Crystal, Symmetry, Case, Method, Electronic density of states near the Fermi level (within about 0.4 eV) [states/eV per atom]
ordered Sn0.375Si0.125Ge0.5, "Amm2, orthorhombic", "neutral Ge on the Si site, calculated in a cell of 32 atoms", hybrid DFT (HSE06), 0.045